According to MACE-MPA-0 (machine-learned potential), CaO₄Pb₃ (Cmmm) has a compression modulus of 94 GPa.
At the revTPSS level, AuCu5P (P4/mmm) shows an atomic volume of 12.9 Å³ per atom.
According to PET-MAD-S 1.6 (machine-learned potential), IrTiZr (Imma) has an isotropic shear modulus μ (Hill approximation) of 56.05 GPa, an aggregate Young's modulus Y (VRH) of 147.1 GPa, a Poisson's ratio from the Hill-averaged bulk and shear moduli of 0.312, a longitudinal sound velocity vl (polycrystalline) of 4.471 km s⁻¹, a polycrystalline transverse sound velocity of 2.335 km s⁻¹ and a θD from the mean sound velocity of 297.7 K.
According to r2SCAN, CaGeZn (P6₃/mmc) has an enthalpy of formation of -0.62 eV/atom.
At the GFN1-xTB (tight binding) level, Pb4SnSe3Te2 (I4mm) (-2% biaxial strain in the (001) plane) shows an elastic strain energy of 20.34 meV atom⁻¹ and a half-trace of the in-plane stress tensor (compression negative) of -6.129 GPa.
According to r2SCAN, Mo₄NbW₂ (C2/m) has an atomic volume of 16.1 Å³ per atom.
At the HSE06 level, Cl₂PtS (P-1) (ε_biax = +2.4% in the (100) plane) shows a calculated smallest direct gap of 2.883 eV.
At the PET-OMat-S (machine-learned potential) level, CsMg₂PRbSb (P-3m1) (remark: without LO-TO splitting) shows a highest-frequency Γ mode without LO–TO splitting of 313 cm-1.
At the PBE0 level, C4Se6 (P21/c) shows a calculated energy gap of 2.48 eV.
According to r2SCAN, BiTaO4 (Cmcm) has an energy at which optical absorption first reaches 10 per micrometre of 4.363 eV, a reflectance at 589 nm of 13.45 %, a refractive index n (λ = 589 nm) of 2.158, an extinction coefficient k at 589 nm of 0.000, a refractive index n (λ = 193 nm) of 2.418 and an extinction coefficient k at 193 nm of 1.063.
According to HSE06+BSE, As₄BaCaZn₄ (Cmmm) has an optical transition energy (median) of 3.617 eV.
According to PET-OMat-S (machine-learned potential), F₆HfNb (Fm-3m) has a C11 of 200.6 GPa, a C12 of 14.21 GPa and a C44 of 0.10 GPa.